DFT results

crystal	symmetry	system	functional	¹¹B quadrupolar coupling constant C_Q [MHz]	Voronoi atomic spin population ρ [electrons]
h-BN	P63/mmc, hexagonal	V_B–H_i, at the measured lattice, charge 0, spin 1, about C2v symmetry, nucleus: B with 3 N at 1.40 to 1.45 Å, 1.4 Å from the atom with the most spin, mean of 2 alike, the lower in isotropic coupling's size of 2 such	r2SCAN on HSE06 geometries	3.51	-0.001